First-principles data

Crystal, Space group, Theory, Result
orthorhombic Ca6Au5P, #71, r2SCAN, interband ε_2 at 0.5 eV 62; interband ε_2 at 0.75 eV 32; interband ε_2 at 1 eV 19; interband ε_2 at 1.25 eV 17; interband ε_2 at 1.5 eV 15; interband ε_2 at 2 eV 10
monoclinic Y6Bi3SbTe2, #12, r²SCAN+rVV10, interband ε_2 at 3 eV 11; interband ε_2 at 5 eV 9.6
cubic LaMgAg4, #216, r2SCAN, interband ε_2 at 0.5 eV 65; interband ε_2 at 0.75 eV 61; interband ε_2 at 1 eV 33; interband ε_2 at 1.25 eV 34; interband ε_2 at 1.5 eV 29; interband ε_2 at 2 eV 14
tetragonal Sc4Ge2C, #139, r2SCAN, interband ε_2 at 0.5 eV 21; interband ε_2 at 0.75 eV 24; interband ε_2 at 1 eV 18; interband ε_2 at 1.25 eV 16; interband ε_2 at 1.5 eV 17; interband ε_2 at 2 eV 19
tetragonal Y3Rh5B2, #127, r2SCAN, interband ε_2 at 3 eV 10; interband ε_2 at 5 eV 10
tetragonal Ag2AuGa, #123, r2SCAN, interband ε_2 at 0.5 eV 34; interband ε_2 at 0.75 eV 29; interband ε_2 at 1 eV 28; interband ε_2 at 1.25 eV 25; interband ε_2 at 1.5 eV 16; interband ε_2 at 2 eV 9.1
hexagonal Sc3CoAl3Si2, #189, r2SCAN, interband ε_2 at 0.5 eV 9.4; interband ε_2 at 0.75 eV 8.0; interband ε_2 at 1 eV 21; interband ε_2 at 1.25 eV 23; interband ε_2 at 1.5 eV 24; interband ε_2 at 2 eV 23
rhombohedral Y8CAs3Se4, #166, r2SCAN, interband ε_2 at 0.5 eV 8.5; interband ε_2 at 0.75 eV 4.2; interband ε_2 at 1 eV 3.0; interband ε_2 at 1.25 eV 3.0; interband ε_2 at 1.5 eV 1.9; interband ε_2 at 2 eV 1.8
cubic Ti3CuAl2C, #227, r2SCAN, interband ε_2 at 3 eV 15; interband ε_2 at 5 eV 11
PrCuPb, P63/mmc, r2SCAN, interband ε_2 at 0.5 eV 14; interband ε_2 at 0.75 eV 18; interband ε_2 at 1 eV 48; interband ε_2 at 1.25 eV 29; interband ε_2 at 1.5 eV 27; interband ε_2 at 2 eV 14
rhombohedral V6Rh12Zn, #148, r2SCAN, interband ε_2 at 3 eV 23; interband ε_2 at 5 eV 7.5
MgZnIn, P63/mmc, r2SCAN, interband ε_2 at 3 eV 7.0; interband ε_2 at 5 eV 1.3